Calculated properties

Crystal; Method; Remark; n-SBH [eV]; p-SBH [eV]
P6/mmm ZrB₂(112̄0) contact on P3̄1m PbSb₂O₆(101̄2); r2SCAN+rVV10 with HSE06 band edges; this method failed a lab check: a barrier's change between two metals on one substrate; 0.68; 2.53